First-principles data

PBEsol gives V6NiGe in Pm-3 a density of states within about 0.2 eV of the Fermi energy of 1.618 states/eV per atom, a spin polarization P close to the Fermi level of 5.88 % and a largest local magnetic moment (spin contribution) of 0.208 μ_B.
WC predicts that trigonal Co$_2$AlSi$_2$ (cobalt aluminum silicide) in P-3m1, trigonal has a density of states within about 0.2 eV of the Fermi energy of 0.293 states/eV per atom.
LDA predicts that L12 AgCu$_3$ (remark: doubtful: the k-mesh, or the interpolation on it, may be too coarse) has a density of states within about 0.2 eV of the Fermi energy of 0.338 states/eV per atom and a ⟨v$_F$⟩ of 8.805 10⁵ m/s.
LDA predicts that orthorhombic intermetallic Ni$_2$Ru$_3$ in Immm, orthorhombic has a density of states within about 0.2 eV of the Fermi energy of 1.368 states/eV per atom.